Simulation summary

Calculations on intermetallic Tb5Cu2Bi (I4/mcm, No. 140) with r2SCAN (remark: 4f moments left out) yield a total magnetic moment per atom of 0.00 μB per atom.